r²SCAN predicts that a sodium nitrite(100) slab (space group No. 44) (thickness t = 8.9 Å) has a calculated E_gap of 2.6 eV. As measured, bulk NaNO2 (Imm2) has an optical gap of 3.14 eV (293 K).